Simulation summary

BEEF-vdW predicts that Cd substituting for In (site 2 of 2) in CaIn2SnTe4 (P2/m) (1 in 8) has a density of states within about 0.4 eV of the Fermi level of 0.431 states/eV per atom.

DFT-r2SCAN predicts that CaZrP2 (R-3m) has a density of states within about 0.4 eV of the Fermi level of 0.130 states/eV per atom.

r2SCAN+SOC predicts that Lu₄Ru₇Ge₆ (Im3̄m, No. 229) has a density of states within about 0.4 eV of the Fermi level of 0.714 states/eV per atom.

r2SCAN+SOC gives Ag substituting for Ga in Pt5GaP (P4/mmm) (1 in 4) a density of states within about 0.4 eV of the Fermi level of 0.333 states/eV per atom.

DFT-PBEsol predicts that Mn substituting for W (6-fold site) in Zr3W3Al2C4 (P-3m1) (1 in 12) has a density of states within about 0.4 eV of the Fermi level of 0.384 states/eV per atom, a spin polarisation near the Fermi level of 8.24 %, a net spin moment of the cell of 2.531 μB and a largest spin moment on one atom of 2.294 μB.

DFT-PBEsol gives hafnium at the lanthanum position in La₂Cu₂O₅ (P4₂/m, No. 84) (substituted fraction x = 1/8) a density of states within about 0.4 eV of the Fermi level of 0.365 states/eV per atom.

SG4 gives a neutral Ag vacancy (site 2 of 5) in PtAg15 (P-6m2) (32-atom cell) a density of states within about 0.4 eV of the Fermi level of 0.311 states/eV per atom.

DFT-PBEsol gives gallium at the cobalt position (6-fold site) in Zr₄Co₇Ge₆ (Im3̄m, No. 229) (substituted fraction x = 1/14) a density of states within about 0.4 eV of the Fermi level of 0.667 states/eV per atom.

HSE06+D3(BJ) gives Hf₂VS₄Se₂ (P3̄m1, No. 164) a density of states within about 0.4 eV of the Fermi level of 0.091 states/eV per atom, a spin polarisation near the Fermi level of 80.59 % and a largest spin moment on one atom of 1.332 μB.

DFT-HSE06 predicts that Sr2Pt3AgSn4 (P-4m2) has a density of states within about 0.4 eV of the Fermi level of 0.367 states/eV per atom.

DFT-PBEsol predicts that gallium at the zinc position (site 1 of 2) in Ag₆Zn₆Sn (C2/m, No. 12) (substituted fraction x = 1/12) has a density of states within about 0.4 eV of the Fermi level of 0.256 states/eV per atom.

DFT-HSE06 gives a neutral titanium-site vacancy (site 2 of 2) in Cr₃HfTi₂N₆ (P3m1, No. 156) (48-atom host supercell) a density of states within about 0.4 eV of the Fermi level of 0.151 states/eV per atom, a spin polarisation near the Fermi level of -37.08 %, a net spin moment of the cell of 31.18 μB and a largest spin moment on one atom of 2.577 μB.